DFT results

intermetallic CaCu2Al2 in I4/mmm; r2SCAN meta-GGA (remark: metallic, and in good metals electrons carry most of the heat); bulk over shear modulus: 2.10; longitudinal sound speed: 5.55 km/s; transverse sound speed: 2.99 km/s; mean sound speed: 3.34 km/s; Debye temperature: 382 K; minimum lattice thermal conductivity: 0.95 W/(m K)
InZr4GeC2 in P-6m2; r2SCAN meta-GGA (remark: metallic, and in good metals electrons carry most of the heat); bulk over shear modulus: 1.51; longitudinal sound speed: 6.16 km/s; transverse sound speed: 3.65 km/s; mean sound speed: 4.04 km/s; Debye temperature: 463 K; minimum lattice thermal conductivity: 1.1 W/(m K)
LuPtSi in Pnma; r2SCAN meta-GGA (remark: metallic, and in good metals electrons carry most of the heat); bulk over shear modulus: 2.12; longitudinal sound speed: 4.46 km/s; transverse sound speed: 2.40 km/s; mean sound speed: 2.68 km/s; Debye temperature: 306 K; minimum lattice thermal conductivity: 0.76 W/(m K)
6H-ZnRbF3; r2SCAN meta-GGA; bulk over shear modulus: 2.17; longitudinal sound speed: 4.78 km/s; transverse sound speed: 2.56 km/s; mean sound speed: 2.85 km/s; Debye temperature: 349 K; minimum lattice thermal conductivity: 0.93 W/(m K)
barium rhodium tantalum oxide (Ba2RhTaO6) in Fm-3m; r2SCAN meta-GGA; bulk over shear modulus: 1.73; longitudinal sound speed: 6.21 km/s; transverse sound speed: 3.55 km/s; mean sound speed: 3.94 km/s; Debye temperature: 495 K; minimum lattice thermal conductivity: 1.3 W/(m K)
SrCaPd4Ge2 in P-6m2; r2SCAN meta-GGA (remark: metallic, and in good metals electrons carry most of the heat); bulk over shear modulus: 2.39; longitudinal sound speed: 3.88 km/s; transverse sound speed: 2.01 km/s; mean sound speed: 2.25 km/s; Debye temperature: 244 K; minimum lattice thermal conductivity: 0.58 W/(m K)
hexagonal Y3Ge5 in P-62c; r2SCAN meta-GGA (remark: metallic, and in good metals electrons carry most of the heat); bulk over shear modulus: 1.44; longitudinal sound speed: 5.09 km/s; transverse sound speed: 3.06 km/s; mean sound speed: 3.38 km/s; Debye temperature: 362 K; minimum lattice thermal conductivity: 0.81 W/(m K)
HoCrO4 in I41/a; r2SCAN+U; bulk over shear modulus: 2.53; longitudinal sound speed: 6.11 km/s; transverse sound speed: 3.11 km/s; mean sound speed: 3.48 km/s; Debye temperature: 459 K; minimum lattice thermal conductivity: 1.3 W/(m K)
CsLiZrS3 in Cmcm; r2SCAN meta-GGA; bulk over shear modulus: 1.45; longitudinal sound speed: 4.43 km/s; transverse sound speed: 2.66 km/s; mean sound speed: 2.94 km/s; Debye temperature: 301 K; minimum lattice thermal conductivity: 0.64 W/(m K)
Mn(SO4)(OH)·2H2O in P21/c; r2SCAN+U+rVV10; bulk over shear modulus: 1.77; longitudinal sound speed: 5.71 km/s; transverse sound speed: 3.24 km/s; mean sound speed: 3.60 km/s; Debye temperature: 515 K; minimum lattice thermal conductivity: 1.6 W/(m K)
C24H40N2O4 in P-1; r2SCAN+rVV10; bulk over shear modulus: 2.97; longitudinal sound speed: 4.28 km/s; transverse sound speed: 2.06 km/s; mean sound speed: 2.32 km/s; Debye temperature: 347 K; minimum lattice thermal conductivity: 1.2 W/(m K)
copper manganese telluride (Cu2MnTe2) in F-43m; r2SCAN meta-GGA; bulk over shear modulus: 2.88; longitudinal sound speed: 3.74 km/s; transverse sound speed: 1.82 km/s; mean sound speed: 2.05 km/s; Debye temperature: 218 K; minimum lattice thermal conductivity: 0.53 W/(m K)
intermetallic Nb2Co2Au in P4/mbm; r2SCAN meta-GGA (remark: metallic, and in good metals electrons carry most of the heat); bulk over shear modulus: 2.08; longitudinal sound speed: 5.30 km/s; transverse sound speed: 2.87 km/s; mean sound speed: 3.20 km/s; Debye temperature: 389 K; minimum lattice thermal conductivity: 1.0 W/(m K)
intermetallic Mn3Ni3Sn2 in R3m; r2SCAN meta-GGA (remark: metallic, and in good metals electrons carry most of the heat); bulk over shear modulus: 3.34; longitudinal sound speed: 4.59 km/s; transverse sound speed: 2.12 km/s; mean sound speed: 2.39 km/s; Debye temperature: 294 K; minimum lattice thermal conductivity: 0.84 W/(m K)
intermetallic Rb2CaYbBi2 in P-4m2; r2SCAN+rVV10; bulk over shear modulus: 1.96; longitudinal sound speed: 2.43 km/s; transverse sound speed: 1.34 km/s; mean sound speed: 1.49 km/s; Debye temperature: 128 K; minimum lattice thermal conductivity: 0.24 W/(m K)
barium yttrium indium oxide (Ba2YInO5) in Cmc21; r2SCAN meta-GGA; bulk over shear modulus: 2.14; longitudinal sound speed: 4.80 km/s; transverse sound speed: 2.58 km/s; mean sound speed: 2.88 km/s; Debye temperature: 336 K; minimum lattice thermal conductivity: 0.85 W/(m K)
chromium iodide (CrI3) in C2/m; r2SCAN+U+rVV10; bulk over shear modulus: 1.58; longitudinal sound speed: 2.49 km/s; transverse sound speed: 1.46 km/s; mean sound speed: 1.62 km/s; Debye temperature: 148 K; minimum lattice thermal conductivity: 0.28 W/(m K)
lanthanum silver niobium oxide (LaAgNb2O7) in I-4m2; r2SCAN meta-GGA; bulk over shear modulus: 3.60; longitudinal sound speed: 5.18 km/s; transverse sound speed: 2.33 km/s; mean sound speed: 2.63 km/s; Debye temperature: 319 K; minimum lattice thermal conductivity: 0.91 W/(m K)
rubidium vanadium oxide (Rb3V5O14) in P31m; r2SCAN meta-GGA; bulk over shear modulus: 1.89; longitudinal sound speed: 4.50 km/s; transverse sound speed: 2.51 km/s; mean sound speed: 2.79 km/s; Debye temperature: 331 K; minimum lattice thermal conductivity: 0.84 W/(m K)
Na2SrMgP2O8 in C2/c; r2SCAN meta-GGA; bulk over shear modulus: 1.59; longitudinal sound speed: 6.82 km/s; transverse sound speed: 3.99 km/s; mean sound speed: 4.42 km/s; Debye temperature: 583 K; minimum lattice thermal conductivity: 1.6 W/(m K)
Ti4AuC2 in Cmcm; r2SCAN meta-GGA (remark: metallic, and in good metals electrons carry most of the heat); bulk over shear modulus: 1.78; longitudinal sound speed: 6.75 km/s; transverse sound speed: 3.82 km/s; mean sound speed: 4.25 km/s; Debye temperature: 533 K; minimum lattice thermal conductivity: 1.4 W/(m K)
intermetallic Y4RuZn3 in Pmmm; r2SCAN meta-GGA (remark: metallic, and in good metals electrons carry most of the heat); bulk over shear modulus: 1.98; longitudinal sound speed: 4.46 km/s; transverse sound speed: 2.45 km/s; mean sound speed: 2.74 km/s; Debye temperature: 291 K; minimum lattice thermal conductivity: 0.67 W/(m K)
intermetallic Y2Ir3Al in R-3m; r2SCAN meta-GGA (remark: metallic, and in good metals electrons carry most of the heat); bulk over shear modulus: 2.49; longitudinal sound speed: 4.66 km/s; transverse sound speed: 2.39 km/s; mean sound speed: 2.67 km/s; Debye temperature: 305 K; minimum lattice thermal conductivity: 0.77 W/(m K)
Al8BC5 in R-3m; r2SCAN meta-GGA (remark: metallic, and in good metals electrons carry most of the heat); bulk over shear modulus: 1.82; longitudinal sound speed: 9.80 km/s; transverse sound speed: 5.52 km/s; mean sound speed: 6.14 km/s; Debye temperature: 803 K; minimum lattice thermal conductivity: 2.2 W/(m K)